Calculated properties

a single Ru adatom on Cu(100) with both in-plane lattice constants reduced by 3% was studied in r²SCAN+rVV10 (remark: this method missed its lab check on metal adatoms), where its adatom binding energy relative to the free atom (negative = bound) equals -3.815 eV. a single Ru adatom on the Co(0001) surface alloy with 25 at.% Cr in the outermost layer was studied in RPBE (remark: the same calculation in r2SCAN+rVV10 missed its lab check on metal adatoms; functionals disagree on its spin; the added element's arrangement is assumed), where its adatom binding energy relative to the free atom (negative = bound) equals -4.568 eV.